{"formula": "ZrHfO₄", "sg": "Pc", "case": "La_{Zr}–Sr_{Hf} center, polar orthorhombic phase, Hf and Zr in alternate (001) planes, charge 0, spin 1/2, about C1 symmetry, nucleus: Zr with 8 O at 2.03 to 2.59 Å, 2.2 Å from the atom with the most spin", "xc": "HSE06", "remark": "the defect's images may have set the spin's place; the isotropic part is numerically unsure by about 3 MHz; the isotropic part lacks core polarization", "zirconium-91 principal hyperfine coupling (smallest in magnitude) [MHz]": 11.4, "⁹¹Zr hyperfine interaction tensor eigenvalue of second-largest magnitude [MHz]": 12.5, "⁹¹Zr principal hyperfine coupling constant of largest magnitude [MHz]": 14.2}
{"formula": "baddeleyite (ZrO₂)", "case": "Cl_{O}–Ta_{Zr} center, charge 0, spin 1, on the O site with 3 Zr at a mean 2.09 Å, about C1 symmetry, nucleus: Zr with 7 O at 2.05 to 2.28 Å, 3.19 Å from the atom with the most spin", "xc": "HSE06", "remark": "hardly checked against measurements for such a metal; the isotropic part is numerically unsure by about 3 MHz; the isotropic part lacks core polarization", "zirconium-91 principal hyperfine coupling (smallest in magnitude) [MHz]": 2.12, "⁹¹Zr hyperfine interaction tensor eigenvalue of second-largest magnitude [MHz]": 4.48, "⁹¹Zr principal hyperfine coupling constant of largest magnitude [MHz]": 5.74}